DFT results

With DFT-LDA, we obtain for Fe7Ru (Im-3m) a density of states within about 0.2 eV of the Fermi level of 1.222 states/eV per atom, a spin polarisation near the Fermi level of 22.62 % and a largest spin moment on one atom of 2.019 μB. Calculations on Cu2AuIn2 (P3m1) with DFT (PBEsol) yield a density of states within about 0.2 eV of the Fermi level of 0.255 states/eV per atom. Calculations on VSnPtSe6 (P3m1) ((0001)-plane biaxial strain: +2%) with DFT-LDA yield a density of states within about 0.2 eV of the Fermi level of 0.434 states/eV per atom, a spin polarisation near the Fermi level of 71.50 % and a largest spin moment on one atom of 1.389 μB. With DFT (PBEsol), we obtain for CuIn2SnO6 (P-6m2) (on the lattice of CdIn2SnO6) a density of states within about 0.2 eV of the Fermi level of 0.146 states/eV per atom and a largest spin moment on one atom of 0.608 μB. Calculations on TaSi3C2Ge2 (P3m1) with DFT (PBE) yield a density of states within about 0.2 eV of the Fermi level of 0.363 states/eV per atom. With r2SCAN meta-GGA, we obtain for WNi (P4/mmm) ((001)-plane biaxial strain: -0.8%) a density of states within about 0.2 eV of the Fermi level of 0.863 states/eV per atom, a mean Fermi velocity of 4.376 10⁵ m/s, an energy relative to the unstrained cell of 2.262 meV/atom and a mean in-plane stress, positive in tension of -3.223 GPa. Calculations on TiMo3N2 (Imm2) with r2SCAN meta-GGA yield a density of states within about 0.2 eV of the Fermi level of 0.339 states/eV per atom. Calculations on Re3Fe3Pt2 (Amm2) with WC yield a density of states within about 0.2 eV of the Fermi level of 0.849 states/eV per atom, a spin polarisation near the Fermi level of 32.30 % and a largest spin moment on one atom of 1.827 μB.